ωB97M-V//r2SCAN+rVV10 run on amorphous HfO2 with 6.7 OH per nm², reaction O-H* + HfCl4 → O-HfCl3* + HCl at a full inhibitor layer of octylphosphonic acid (bound by OctPO3H2 + OH* → PC8H17O3* + H* + H2O; 5.0 per nm²), 1.19 nm² cell (remark: not checked against measurements; a surface atom is drawn up, over an unknown barrier; from a constrained structure, not a true saddle; one patch of a glass that a learned potential made; the reference layer relaxed to a lower form) finished: TS energy relative to separated reactants = 4.76 eV, energy barrier with respect to the adsorbed state = 5.16 eV, ΔETS, inhibited minus uninhibited surface, each at its best site = 6.36 eV
optB88-vdW//r2SCAN+rVV10 run on clean ruthenium (0001) surface, reaction Ru(tmm)(CO)3 → Ru(tmm)(CO)2* + CO* (Ru(tmm)(CO)3 = tricarbonyl(trimethylenemethane)ruthenium) at a full inhibitor layer of octylphosphonic acid (bound by OctPO3H2 → PC8H18O3* + ½ H2; 5.7 per nm²), less one molecule per cell,, 1.57 nm² periodic slab model (remark: not checked against measurements; from a constrained structure, not a true saddle; the inhibitors move aside, over an unknown barrier; the reference layer relaxed to a lower form) finished: TS energy relative to separated reactants = 4.53 eV, energy barrier with respect to the adsorbed state = 5.37 eV, ΔETS, inhibited minus uninhibited surface, each at its best site = 7.68 eV